Simulation summary

[CCSD(T)//ωB97X-D3(BJ)] the gas-phase dissociative electron attachment e⁻ + BBr2I → BBr2⁻ + I (remark: not checked against measurements): thermodynamic threshold energy at 0 K = 1.62 eV
[r2SCAN with semicore states] amorphous InGaZnO_x (In/Ga/Zn molar ratio 2/3/1), Ga atom (bonded to 4 O at 1.82 to 1.90 Å) (the lower in coupling of 2 such), defect-free quenched configuration #1 (remark: such values missed their lab check; a learned potential made the glass): ⁷¹Ga C_Q = 13.0 MHz
[r2SCAN+rVV10] one He atom on free-standing pristine monolayer 1H-WSe2, at the transition state for passing through (remark: the top may be in a higher spin state): perpendicular distance to the sheet mid-plane = 0.72 Å, Bader net charge Q_He = -0.12 e, d_min(guest He–sheet W) = 1.84 Å, hole enlargement (displacement away from the guest in the sheet plane, averaged over the nearest atoms) = 0.13 Å, maximum atomic displacement in the sheet = 0.23 Å, E_def(sheet) = 0.99 eV
[DFT (PBEsol)] perovskite LaScO3, (111) film at 0% biaxial strain, space group Pnma (remark: not checked against measurements; functionals give different space groups): lowest non-acoustic phonon frequency at the gamma point (20-atom cell, LO-TO splitting omitted) = 89 cm^-1, maximum optical phonon frequency at Γ (20-atom cell, LO–TO splitting neglected) = 657 cm^-1
[RPBE//r2SCAN+rVV10] bare (110) face of molybdenum, reaction Hacac → acac* + H* (by O-H scission; Hacac = acetylacetone (enol)), supercell area of 1.12 nm² (remark: not checked against measurements): reaction energy before product desorption, relative to the separated reactants = -1.32 eV
[RPBE//r2SCAN+rVV10] fluorinated rutile SnO2(110), with 4.7 terminal F and 4.7 bridging F per nm², etch step *SnF + HF(g) → *SnF-F + H (on 1 O) (HF splitting its H-F bond), 1.29 nm² cell (remark: not checked against measurements; sensitive to the slab's thickness): activation energy from the adsorbed state = 1.94 eV, relative TS energy (separated reactants = 0) = 1.94 eV, reverse barrier = 0.02 eV
[r2SCAN-D4//ωB97X-D3(BJ)] gas-phase dissociative ionization e⁻ + Si(OH)2(OEt)2 → Si(OH)2(OEt)⁺ + OEt + 2 e⁻ (remark: not checked against measurements; a structure keeps a stray imaginary mode): thermodynamic threshold energy at 0 K = 11.42 eV
[CCSD(T)//ωB97X-D3(BJ)] gas-phase bond fission of AlF3 yielding AlF2 + F (remark: not checked against measurements): 0 K bond dissociation energy = 6.69 eV
[PBE0-D3(BJ)//ωB97X-D3(BJ)] the gas-phase abstraction AlH(CH3)2 + CH3 → AlH(CH2)(CH3) + CH4: enthalpy change from reactants to products at 298 K = -27.3 kJ mol⁻¹
[rev-vdW-DF2//r2SCAN+rVV10] hydroxylated monoclinic ZrO2(-111), with 4.5 bridging OH per nm², after replacing 3.0 OH per nm² by Br, reaction OH(surface) + HBr(g) → Br(surface) + H2O(g), 1.33 nm² cell (remark: not checked against measurements): mean ΔE_rxn from zero up to this coverage = -0.48 eV, mean ΔE_rxn from 1.5 nm⁻² up to this coverage = -0.32 eV
[HSE06 on r2SCAN+rVV10 geometries] a parallel bilayer of Bi2Se3 on InSe in AbbA BcAbC stacking, sites lettered from the bottom, anions in capitals, strained to a common lattice (remark: not checked against measurements): VBM energy at 0.12 of the way from Γ to K, with the vacuum level above the slab set to zero = -6.039 eV, VBM weight on layer 1 from the bottom = 54 %, VBM weight on layer 2 from the bottom = 46 %, Γ-point CB edge position vs. top vacuum level = -4.744 eV, share of the CBM partial charge density in layer 1 from the bottom = 6 %, share of the CBM partial charge density in layer 2 from the bottom = 94 %
[PBEsol on HSE06 geometries] alpha-Al2O3, Si_Al, charge 0, spin 1/2, about C3 symmetry, nucleus: O with 3 Al at 1.80 to 1.92 Å, 2.32 Å from the atom with the most spin, mean of 3 alike (remark: this charge is never the stable one): a_iso(¹⁷O) = -96.7 MHz, axial component of the ¹⁷O hyperfine tensor, (A∥ − A_iso)/2 = -11.2 MHz, ¹⁷O quadrupole coupling constant = 2.14 MHz, atomic spin population (Voronoi partitioning) = 0.086 electrons
[r2SCAN+rVV10//rev-vdW-DF2] cleavage of chlorine from surface-bound Ta(CH3)2Cl, with Ta(CH3)2 and Cl both staying adsorbed, on TaSi2(10-12) terminated by silicon (remark: this method puts whole depositions too far uphill; the surface itself rearranges): reaction energy for separately adsorbed reactants and products = 0.25 eV
[hybrid DFT (HSE06)] diamond (C), La_C (remark: not converged with the cell's size; less sure for a partly filled d or f shell; the host's gap may be too narrow; not checked against measurements): (+1/0) CTL above the VBM = 2.14 eV, (+1/0) CTL below the CBM = 3.16 eV, (0/-1) CTL above the VBM = 2.75 eV, (0/-1) CTL below the CBM = 2.54 eV
[PBEsol on r2SCAN geometries] TiSi2 (space group #70), Mo diffusion by exchange with a vacancy, on the Ti sublattice, in a pair with one Ti vacancy, cell setting with a < b < c (remark: not checked against measurements): Eb(solute–vacancy), with Eb > 0 for attraction = 0.11 eV
[ωB97M-V//ωB97X-D3(BJ)] gaseous GeF2(OH)2, name: difluorodihydroxygermane: weight of O-centered 2p orbitals in the vertical-ionization hole orbital = 95 %, hole-orbital RMS radius (vertical ionisation) = 1.7 Å
[HSE06-D3(BJ)//r2SCAN+rVV10] α-cristobalite SiO2(101) with 4.9 Cl per nm², reaction Mo(CO)6 → Mo(CO)5* + CO, 1.63 nm² cell (remark: not checked against measurements): reaction energy before product desorption, relative to the separated reactants = 0.72 eV, overall energy change of reaction from isolated reactants to isolated products = 0.90 eV, product desorption energy = 0.18 eV
[HSE06 on r2SCAN geometries] amorphous-phase InGaZnO4, O atom (neighbours Ga at 1.83 Å (which has 4 O), Ga at 1.92 Å (4 O), In at 2.28 Å (4 O); 2.8 Å from the defect) at an O vacancy (charge 0; the missing O was bonded to 2 In and 2 Ga; nearest metals In at 1.6 Å, Ga at 2.0 Å, Ga at 2.4 Å, In at 2.6 Å and Zn at 2.9 Å) (remark: such values missed their lab check; a learned potential made the glass): ¹⁷O NMR quadrupolar coupling parameter C_Q = 4.79 MHz, quadrupolar asymmetry parameter ηQ = 0.58
[r2SCAN+rVV10] borophosphosilicate glass with three B and two P to 14 Si (modelled as Si28B6P4O75), reaction Si-O + NH3 → Si-NH2 + H-O of one molecule with one Si-O bond, at one 1.64 Å bond picked as typical, with the attacked Si bonded to 4 O, and the leaving O to 2 Si at an angle of 128° to the bond (remark: the glass is a bond-switching model; rough, as the saddle's unstable mode wasn't resolved): zero-point vibrational energy (ZPVE) correction to the saddle-point energy relative to the free molecule and the gas-free glass = 0.02 eV
[HISS] H-decorated O vacancy near the interface of amorphous Al2O3 on amorphous InGa3Zn2O8, 2.6 angstroms inside the InGa3Zn2O8 (amorphous) from interface 1 (remark: one site in one model; includes a wider rearrangement of the stack; a lower structure may be missing; the passivant doesn't stay bonded at the defect; not checked against measurements): ΔE_pass relative to H2 molecules, EF at mid-gap of a-InGa3Zn2O8 (negative = exothermic) = -1.75 eV
[binary-encounter-Bethe (BEB) theory on Hartree-Fock orbitals with an ωB97M-V threshold] gaseous AlMeF2, name: difluoro(methyl)aluminium (remark: not checked against measurements): maximum of the total ionization cross section σ_ion(E) for electron collisions = 6.87 Å², position of the maximum in the electron ionisation cross-section = 92 eV
[B2GP-PLYP-D3(BJ)//ωB97X-D3(BJ)] gas-phase ion-pair formation e⁻ + mmp → CH3OCH2C(O)CH3⁺ + CH3⁻ + e⁻, parent molecule: 1-methoxy-2-methyl-2-propoxyl radical (remark: not checked against measurements): thermodynamic threshold energy at 0 K = 9.04 eV
[ωB97X-D3(BJ)] intermediate in the gas-phase ligand-exchange reaction Ta(CH3O)5 + AlH3 → TaH(CH3O)4 + AlH2(CH3O), singlet, both breaking and forming bonds present: aluminum–oxygen distance for the bond that the reaction forms = 1.83 Å, Al-O Mayer bond order (bond formed by the reaction) = 0.68
[rev-vdW-DF2//r2SCAN+rVV10] Cl-terminated Si(100)-(2×1), one Cl per surface dimer atom, inhibitor layer of butanethiol (bound by BuSH + Cl* → C4H9S* + HCl), supercell area of 1.18 nm² (remark: r2SCAN+rVV10 missed its lab check on layers' densities and losses; this layer may not form): reaction energy per added molecule from 5.1 to 5.9 per nm² = 0.50 eV